| compound | system | functional | ΔS_rxn at 298 K and 1 bar [J/(mol K)] | ΔZPE_rxn [kJ/mol] |
|---|---|---|---|---|
| the gas-phase protolysis Ir(EtCp)(CO)2 + HCOOH → Ir(HCOO)(CO)2 + EtCpH | EtCpH: 1-ethylcyclopentadiene | ωB97X-D3(BJ) | 2.4 | -1.1 |